Computed values

At the r2SCANh level, Ge2Sb2Se5 (space group P-3m1) shows a net moment of 0.00 μB per atom.
According to DFT (r2SCAN), gamma-magnesium dihydride has a net moment of 0.00 μB per atom.
At the r2SCAN+rVV10 level, BiSb3Te3 (space group R-3m) shows a net moment of 0.00 μB per atom.
At the DFT (r2SCAN) level, ReMn3As4 (space group Pm) shows a net moment of 1.25 μB per atom.